Compound & Space group & System & Functional & Remark & Result \\
\hline
hexagonal NbSi$_2$ & P6$_2$22, No. 180 & sodium impurity atoms dissolved, chemical-potential range limited by precipitation of the pure elements or by vacancies forming spontaneously, without other compounds as competing phases & RPBE on r²SCAN geometries & the same calculation in r2SCAN missed its lab check & equilibrium E$_a$ for Si-vacancy-assisted diffusion from the ground-state site, Nb-rich 2.21 eV; equilibrium activation energy Q for diffusion via Si vacancies in the Si-rich limit, measured from its lowest-energy site 3.74 eV \\
gas-phase protonolysis TS for WCl$_5$ + CH$_3$CH$_2$OH → W(CH$_3$CH$_2$O)Cl$_4$ + HCl & - & doublet reaction channel & ωB97X-D3(BJ) & - & r(W–Cl) for the bond being broken 2.62 Å; Mayer bond order of the scissile tungsten–chlorine bond 0.48; r(H–O) for the bond being broken 1.35 Å; Mayer bond order of the scissile hydrogen–oxygen bond 0.27; forming W–O bond length 1.96 Å; Mayer bond order (MBO) of the W–O bond being formed 0.84 \\
pristine α-Al$_2$O$_3$(0001) & - & Cl atom (bonded to W; Cl-W 2.29 Å) of intact adsorbed WOCl4, 0.73 nm⁻² coverage & HSE06 ΔSCF on r²SCAN+rVV10 geometries & its lab check passed, but had no case like this; partly dissociated, with a bond stretched by over 18%; at best metastable, as a reacted form is lower; a bond of the surface opens; less sure, as electrons probably drifted into a level that the hole pulls down & Cl 2p3/2 core-level binding energy (CLBE, from the surface's pre-adsorption vacuum level, aligned to one measured peak) 204.58 eV \\
BN & F-43m & C on N's site next to Mg on B's site, in its lowest form at each charge & DFT (r2SCAN) & not checked against measurements & lowest principal value of the elastic dipole tensor for q = +1, E$_F$ = E$_{VBM}$ (positive = expansive) 16.7 eV; median eigenvalue of P$_{ij}$ for q = +1 and E$_F$ = E$_v$ (positive = lattice expansion) 27.7 eV; elastic dipole tensor, max. principal value (q = +1, E$_F$ at VBM, > 0 for expansion) 42.0 eV \\
cubic CoSi$_2$ & Fm$\bar{3}$m, No. 225 & randomly distributed substitutional Rh on Co sites, c = 2.9/100 per lattice site, or 9% relative to Co sites only & DFT (PBEsol) & - & smallest nearest-neighbour separation between rhodium atoms 3.74 Å; minimum Rh–Co nearest-neighbor distance 3.75 Å; minimum Rh–Si nearest-neighbor distance 2.40 Å; smallest nearest-neighbour separation between cobalt atoms 3.71 Å; minimum Co–Si nearest-neighbor distance 2.27 Å; smallest nearest-neighbour separation between silicon atoms 2.51 Å \\
aqueous conversion of [TiO(H3SiO4)2(OH)2]²⁻ (distorted square pyramidal, singlet, ligand bound by 2 O, protonated at O ×6) to [Ti(H3SiO4)2(OH)4]²⁻ (octahedral, singlet, ligand bound by 2 O, protonated at O ×6) & - & balanced by liquid water; ligand, in any protonation state: silicate & r²SCAN-D4/SMD//B3LYP-D4 with no outer waters & not checked against measurements & standard Gibbs free energy change at 25 °C 3.3 kJ/mol \\
α-cristobalite SiO2(101) with 4.9 single silanols per nm² & - & band of the O-H stretch of OH bonded to Hf and Si (one mode per cell) at the reacting site before the step O-HfCl2(OH)* + H2O → O-HfCl(OH)2* + HCl (earlier: HfCl4 binds at O-H and loses Cl as HCl, then H2O replaces the grafted group's Cl with OH, releasing HCl), 1.6 nm² cell & DFT (PBEsol) & not checked against measurements & integrated IR absorption intensity per cell, polarised along the surface normal 9.0 km/mol \\
cubic GaAs & F$\bar{4}$3m, No. 216 & Fe substituting for Ga at the Ga-core 60° perfect dislocation, Burgers vector 1/2⟨110⟩, line along ⟨110⟩, glide plane (111), core structure: glide set, with a 5/7 ring and a single period, one defect per 16.0 Å of line & DFT (r2SCAN) & - & d$_{NN}$(Fe), bulk, q = -1 2.42 Å; Löwdin charge of Fe in the bulk, charge state -1 0.96 e; Hirshfeld moment on the Fe atom in the bulk crystal (q = -1) 3.33 Bohr magnetons \\
pristine platinum (111) substrate & - & Ga atom (in CH3Ga; bonded to C, and to 3 Pt of the surface) of reacted GaMe3 (split into CH3Ga (on Pt) and 2 × CH3 (on Pt)), 0.94 nm⁻² coverage & RPBE ΔSCF on r²SCAN+rVV10 geometries & not checked against measurements; other products may be lower & work-function-corrected Ga 2p3/2 core-level shift relative to Ga bonded to 3 C in gaseous GaMe3 (adsorbate-free surface Φ added) -1.20 eV \\
NHNH adsorbed on Rh(100) & - & - & rev-vdW-DF2 & - & nearest-neighbour N_ads–Rh_surf distance 2.06 Å; intra-adsorbate N–H bond length 1.03 Å; N–N bond length in the adsorbate 1.41 Å \\
*IrH(PF$_3$)$_4$ → *Ir(PF$_3$)$_4$ + *H on PF$_3$*-precovered Ir(111), 1.9 PF$_3$* nm⁻² & - & in-plane cell area 1.61 nm² & harmonic transition-state theory on r²SCAN+rVV10//rev-vdW-DF2 & the same calculation in rev-vdW-DF2 missed its lab check on clean surfaces' barriers; any barrier to entering the layer is left out; no saddle, as the path falls straight to the products; may be too fast, as any rise to the separated fragments isn't counted; further bonds break past the saddle & log10 γ (reaction probability per gas-phase collision with the surface, no blocking by the layer, 300 °C) 0.0 \\
sellaite (MgF$_2$) & - & point defect $\mathrm{C_{Mg}}$ & r²SCAN with HSE06 band edges & - & zero-phonon line (ZPL) for electron capture at q = +1 4.96 eV; relaxation energy for electron capture in charge state +1 2.92 eV; mean phonon energy ħω for electron capture at q = +1 84 meV; classical barrier for electron capture by multiphonon emission at a center of charge +1 0.36 eV; emission FWHM at 300 K for electron capture in charge state +1 1.21 eV \\